First-principles data

GGA-PBEsol gives rhombohedral SiSn (R-3m) (uniaxial [0001] strain of +1%) a density of states within about 0.2 eV of the Fermi level of 0.268 states/eV per atom, a mean Fermi velocity of 4.937 10⁵ m/s, an energy relative to the unstrained cell of 0.760 meV/atom and a uniaxial stress, positive in tension of 0.885 GPa.
PBEsol+DMFT predicts that NiSbAs (P21/c) (on the lattice of IrSbAs) has a largest lasting moment of a d shell in the paramagnet of 0.069 μB, a largest instantaneous moment of a d shell of 1.016 μB and a mass enhancement of the quasiparticles of 1.148.
HSE06 gives Cu2Sb-type MnAlGe (P4/nmm) (at 5 GPa) (remark: doubtful; without LO-TO splitting) a highest zone-center phonon of 352 cm-1.
r2SCAN+D3(BJ) gives berndtite (tin(IV) sulfide) (P-3m1) (under biaxial strain of -1.6% in the (10-10) plane) an energy relative to the unstrained cell of 3.306 meV/atom and a mean in-plane stress, positive in tension of -1.496 GPa.